First-principles data

| compound | symmetry | system | method | result |
|---|---|---|---|---|
| CoCrO3 | R3c | - | r²SCAN | theoretical density 5.83 g/cm³; energy above the convex hull of competing phases 31 meV/atom; cohesion energy 5.20 eV atom⁻¹ |
| KFePtO4 | Pnma | - | r²SCAN+U | theoretical density 6.21 g/cm³; energy above the convex hull of competing phases 71 meV/atom |
| Mg3NiO4 | #221 | - | r²SCAN+U+rVV10 | site magnetic moment (max.) 1.64 μB; volume magnetization μ0M 0.00 T; magnetic energy difference ΔE = E_other − EFM (lowest-energy other order) -141 meV per magnetic atom |
| Cd5P2I4 | P31m | bands: hse06, direction: fastest, kelvin: 300, field: 100, length: 50 | ensemble Monte Carlo (on r²SCAN's valleys corrected by HSE06) | electron peak velocity v_peak 1.10 10⁷ cm/s; electric field to reach 90% of the maximum electron drift velocity 31 kV/cm; field Ep at the maximum of the electron velocity-field characteristic 40 kV/cm; drop in electron drift velocity from its peak to its value at twice the peak field 33 %; drift velocity of electrons in an electric field of 100 kV/cm 0.62 10⁷ cm/s; ensemble-averaged electron energy at a field strength of 100 kV/cm 0.737 eV |